Simulation summary

crystal, symmetry, system, method, result
LuAgTe2, P3m1, (10-11)-oriented surface, r2SCAN, surface energy per unit area 0.3 J/m²
wurtzite-derived Zn2PN3, -, -, optB86b-vdW, E_form -0.5 eV/atom